Q: What does r2SCAN+rVV10 give for the reaction Te(C2H5)2(g) → TeC2H5* + C2H5* (dissociative adsorption; TeC2H5 goes to the Ga atom and C2H5 to the As atom) at two bonded surface atoms (bare Ga and bare As) on GaAs(110) clean surface (surface cell area 1.35 nm²)?
A: The Bader charge of the reacting As atom at the transition state is -0.62 e, the Bader charge of the reacting Ga atom at the transition state is 0.69 e, the Bader charge of the reacting Te atom at the transition state is 0.04 e and the Bader charge of the reacting C atom at the transition state is -0.08 e.

Q: What does r2SCAN+rVV10//rev-vdW-DF2 give for the reaction Ni(CH2CHCH2)(Cp)* → Ni(cyclo[CCHCHCHCH])(CH2CHCH2)* + H* on Ni/Si-terminated NiSi(111) precovered with 2.6 N(CH3)2 per nm² (1.16 nm² surface supercell) (remark: the same calculation in rev-vdW-DF2 missed its lab check on clean surfaces' barriers; the barrier may be too high, as the path starts above the reactants' lowest state; the layer rearranges into a higher form than its reference, and a lower one may exist; it binds differently on the clean surface)?
A: The coverage-induced shift of the transition-state energy from its clean-surface value, both relative to the gas phase is 0.57 eV.

Q: What does r2SCAN+rVV10 give for the band of the symmetric C-H stretch of CH3 bonded to Si (3 modes per cell) at the reacting site after the step SiMe3(NMe2) → SiMe3* + NMe2* on bare Rh(111) surface (1.0 nm² supercell) (remark: such values missed their lab check in r2SCAN+rVV10; the product may have lower forms)?
A: The min. harmonic freq. in the band is 2959 1/cm and the position of the band's highest-lying mode in the harmonic approximation is 2981 1/cm.

Task: estimate the r²SCAN result for an N vacancy with added F near the interface of Si3N4 on the polar faces of Al0.25Ga0.75N (3.9 Å into the Al0.25Ga0.75N from interface 1, the metal face, (0001), of Al0.25Ga0.75N against Si3N4) (remark: one site in one model; not checked against measurements).
Answer: binding energy with respect to atomic F (positive = exothermic binding), q = +2 → +2 6.44 eV, binding energy with respect to atomic F (positive = exothermic binding), q = +1 → +1 4.27 eV, binding energy with respect to atomic F (positive = exothermic binding), q = 0 → 0 4.71 eV, energy cost of removing the bound F as a free atom with the Fermi energy at the valence band edge Ev of Al0.25Ga0.75N 6.35 eV, fluorine binding energy referenced to the isolated atom (Fermi energy at the center of the Al0.25Ga0.75N bandgap, positive if favorable) 5.05 eV and binding energy relative to an isolated F atom with the Fermi level at the conduction band minimum of Al0.25Ga0.75N (positive = bound) 4.50 eV

Q: What does GGA-PBEsol give for the band of the antisymmetric deformation of CH3 bonded to Si (mixed with the antisymmetric deformation of CH3 bonded to N; 7 modes per cell) at the reacting site after the step SiMe3(NMe2) → SiMe3* + NMe2* on bare InP(110) surface (1.5 nm² supercell) (remark: not checked against measurements; the product may have lower forms; rough, from few k-points)?
A: The sum of the two in-plane components of the infrared intensity per cell is 100 km/mol.

Q: What does one-shot HSE06 on r2SCAN+rVV10 orbitals and geometries give for a (100)-cut slab of B1-GaN (Fm-3m) with 8 cationic layers and vacuum on both sides (2×2 slab model with a 36 Å² cross section, 2 HF added to each of its two faces) (remark: not checked against measurements)?
A: The bulk energy of the source polymorph relative to wurtzite (P63mc) is 971.7 meV per cation.

Task: estimate the r2SCAN+rVV10 result for Co6 cluster adsorbed on the clean (001) surface of monoclinic WO3 (unreacted with the surface) (remark: this method missed its lab check; may include a change of the surface itself; an atom lies within the surface; the flat form isn't level).
Answer: energy change on going from the flat-lying to the heaped or upright form -0.11 eV

Task: estimate the r2SCAN+rVV10 result for the reaction Ge-O + NH3 → Ge-NH2 + H-O of one molecule with one Ge-O bond in amorphous GeO2 (at one 1.77 Å bond picked as typical, with the attacked Ge bonded to 4 O, and the leaving O to 2 Ge at an angle of 113° to the bond) (remark: not checked against measurements; a learned potential made the glass; other bonds change too).
Answer: ΔE(free molecule + empty glass → pre-reaction complex) -1.22 eV

Q: What does HSE06 on r2SCAN geometries give for an O atom (bonded to 1 In and 2 Ga; 3.65 Å from the defect) at an O vacancy holding one H (charge -1; as H on metal; the missing O was bonded to 1 In and 2 Ga; nearest metals Ga at 1.8 Å, Ga at 2.0 Å, In at 2.4 Å, Ga at 2.8 Å and In at 3.1 Å) in amorphous In-Ga oxide (In:Ga = 2:1) (remark: such values missed their lab check; a learned potential made the glass; it may ionize in a larger cell; metals trap two of the electrons, and in HSE06 such forms are almost never as stable as charge +1)?
A: The C_Q(¹⁷O) is 6.77 MHz.

Task: estimate the RPBE + harmonic transition-state theory on rescaled r2SCAN geometries and vibrations result for N migration by the interstitial mechanism in Ta (Im-3m) (under 1 bar of N2, as if the solution stayed dilute and no compound formed) (remark: the same calculation in r2SCAN missed its lab check on diffusivities; beyond the dilute limit, so only a formal value).
Answer: base-10 logarithm of the permeability in atoms per meter per second at 100 °C 29.2, base-10 logarithm of the permeability in atoms per meter per second at 400 °C 24.2 and base-10 logarithm of the permeability in atoms per meter per second at 800 °C 22.0

Task: estimate the G0W0@ωB97X-D3(BJ)//ωB97X-D3(BJ) result for gaseous WO(OH)2 (name: dihydroxooxotungsten) (remark: not checked against measurements).
Answer: vertical ionization energy from occupied level 1 (counted from the HOMO, degenerate levels as one) 7.7 eV, vertical ionization energy from occupied level 2 (counted from the HOMO, degenerate levels as one) 12.6 eV, vertical ionization energy from occupied level 3 (counted from the HOMO, degenerate levels as one) 13.0 eV, vertical ionization energy from occupied level 4 (counted from the HOMO, degenerate levels as one) 13.6 eV, vertical ionization energy from occupied level 5 (counted from the HOMO, degenerate levels as one) 14.8 eV and vertical ionization energy from occupied level 6 (counted from the HOMO, degenerate levels as one) 18.4 eV

Q: What does r2SCAN on HSE06 geometries give for Cd replacing Ga in β-Ga2O3 (C2/m) (charge 0, spin 1/2, on the Ga site with 6 O at a mean 2.00 Å, about C1 symmetry, nucleus: O with 2 Ga at 1.88 to 2.02 Å and 1 Cd at 2.17 Å, with the most spin) (remark: in a test radical the isotropic part was over 25% off the all-electron value)?
A: The isotropic ¹⁷O hyperfine constant A_iso is -54.1 MHz and the anisotropic ¹⁷O hyperfine coupling constant b (A∥ = a + 2b) is -62.3 MHz.

Task: estimate the HSE06 on r2SCAN+rVV10 geometries result for hexagonal MoS2 (2H, P63/mmc) with 6.25% F occupancy of the S site (2.3×10²¹ F atoms/cm³) (bulk vdW solid, neutral dopant array, undoped-host lattice parameters from r2SCAN+rVV10, site point group m, SOC off) (remark: not checked against measurements; another form is close in energy, and other methods may prefer it).
Answer: energy of the K conduction valley above the CBM, undoped host 0.003 eV and variation with doping of Ec,K − E_CBM -0.046 eV

Q: What does detailed balance with unit sticking on optB88-vdW//rev-vdW-DF2 give for Al(C2H5)2Cp adsorbed on Al/Ru-terminated RuAl(110) (remark: the same calculation in rev-vdW-DF2 missed its lab check on binding energies; an adsorbate's ring lies on the surface, and has nearly left its metal)?
A: The log₁₀ of the desorption rate coefficient in s⁻¹ at 200 °C is -11.4, the log₁₀ of the desorption rate coefficient in s⁻¹ at 300 °C is -5.7 and the log₁₀ of the desorption rate coefficient in s⁻¹ at 400 °C is -1.7.

Q: What does HSE06 + one-dimensional multiphonon theory give for Mg on Zn's site next to Zn on Ga's site in InGaZnO4 (P2/m) (with its cations ordered, net spin 1 μB at charge 0 and 0 μB at charge -1) (remark: other routes probably dominate; such values missed their lab check badly, and real capture can be far faster)?
A: The σn(T = 300 K) for direct multiphonon capture of an electron at a defect of charge 0 is 1.8e-21 cm², the σn(T = 150 K) for direct multiphonon capture of an electron at a defect of charge 0 is 1.2e-22 cm², the σn(T = 450 K) for direct multiphonon capture of an electron at a defect of charge 0 is 1.3e-20 cm², the direct multiphonon electron capture coefficient at 300 K for the defect in charge state 0 is 4.3e-14 cm³/s and the local Arrhenius activation energy of the electron-capture cross-section σn at about 300 K, trap charge 0 before capture is 0.12 eV.

Task: estimate the HSE result for an O atom (bonded to 2 Al at 1.83 to 1.89 Å and 1 Ga at 1.91 Å; 2.5 Å from the defect's centre; 1.0 Å into the amorphous Al2O3 from the interface at the Ga face (0001) of Al0.25Ga0.75N) at an O vacancy (charge 0; 3.0 Å into the amorphous Al2O3 from the interface at the Ga face (0001) of Al0.25Ga0.75N) in a stack of Al2O3 on (0001) Al0.25Ga0.75N (remark: one small model of the interface; the glass has partly ordered).
Answer: IAO atomic charge of oxygen in the electronic ground state -0.85 e

Q: What does optB88-vdW//rev-vdW-DF2 give for WCl* decomposition into W* and Cl* on the Si-terminated (112) surface of the tetragonal polymorph of WSi2 precovered with 12.1 Si atoms per nm² (1.24 nm² surface supercell) (remark: the same calculation in rev-vdW-DF2 missed its lab check on clean surfaces' barriers; the surface itself rearranges; the layer rearranges into a higher form than its reference, and a lower one may exist)?
A: The reverse Ea relative to isolated adsorbed products is 0.82 eV.

Task: estimate the r2SCAN on HSE06 geometries result for a Li–Na defect pair (Li_{Zn}–Na_{Zn}) in ZnO (charge -1, spin 1/2, about C1 symmetry, nucleus: O with 2 Zn at 1.99 to 2.01 Å, 1 Li at 2.04 Å and 1 Na at 2.28 Å, with the most spin) (remark: in a test radical the isotropic part was over 25% off the all-electron value).
Answer: isotropic ¹⁷O hyperfine constant A_iso -63.1 MHz and anisotropic ¹⁷O hyperfine coupling constant b (A∥ = a + 2b) -78.6 MHz

Q: What does r²SCAN give for an O atom (bonded to 1 In, 2 Ga and 1 Zn; 2.78 Å from the defect) at an O vacancy (charge +2; the missing O was bonded to 2 In and 1 Ga; nearest metals In at 2.0 Å, In at 2.3 Å, Ga at 2.5 Å, In at 3.1 Å and In at 3.4 Å) in amorphous multicomponent oxide with In, Ga and Zn cations in a mole ratio of 2:1:1 (remark: not checked against measurements; a learned potential made the glass; includes a lasting rearrangement of the glass; without the cell's charged background, about 0.2 eV higher per unit of positive charge; with the core hole its sign may differ)?
A: The O 1s binding energy shift in the initial-state approximation, relative to the O mean in the pristine film is 0.68 eV and the initial-state oxygen 1s core-electron binding energy minus that of the same atom without the defect is 0.06 eV.

Q: What does r²SCAN give for a Ga atom (with a share of the trapped electrons; neighbours O at 1.88, 1.90 and 2.01 Å; nearest metal Ga at 2.64 Å; 1.57 Å from the defect) at an O vacancy (charge 0; the missing O was bonded to 1 In and 2 Ga; nearest metals Ga at 1.6 Å, Ga at 1.6 Å, In at 2.3 Å, Ga at 3.5 Å and Ga at 3.8 Å) in amorphous In-Ga-Zn oxide (In:Ga:Zn = 2:3:1) (remark: such values missed their lab check; a learned potential made the glass; the sign means little, as η is near 1)?
A: The NQCC C_Q for Ga-71 is 20.6 MHz and the η (EFG) is 0.99.

Q: What does DD-RSH-CAM give for Re on Al's site in CuAu-ordered GaAlAs2 (P-4m2) (an ordered alloy) (remark: spin-orbit coupling matters here, and is left out; less sure for a partly filled d or f shell; a charge may not be stable)?
A: The transition level ε(+2/+1) measured from the VBM is 0.11 eV and the transition level ε(+2/+1) measured down from the CBM is 1.90 eV.

Q: What does HSE give for O vacancy with added H near the amorphous HfO2/amorphous Al2O3 interface (0.9 Å from interface 1 on the amorphous HfO2 side) (remark: one site in one model)?
A: The total spin magnetisation in charge state +1 is 0.00 μB, the H–Hf bond length, the shortest bond of the H atom, in charge state +1 is 1.890 Å and the IAO charge of the H atom, charge state +1 is -0.28 e.

Task: estimate the r2SCAN+rVV10 result for an O vacancy in the interfacial region of orthorhombic HfO2(100) on amorphous SiO2 (3.0 Å into the orthorhombic HfO2 from interface 1, total charge 0, reaction: among the atoms of the O vacancy + H2, a step that breaks Hf-H and forms Hf-H and Hf-H) (remark: one path at one site in one model; the start was held apart, and is no minimum; not checked against measurements).
Answer: reaction energy, ΔE -0.60 eV

Q: What does CCSD(T)//ωB97X-D3(BJ) give for the silyl-transfer reaction HfI4 + SiHCl3 → Hf(SiCl3)I3 + HI in the gas phase (remark: not checked against measurements; an atom bridges the metal and another atom in the product)?
A: The 298 K reaction enthalpy is 181.1 kJ/mol.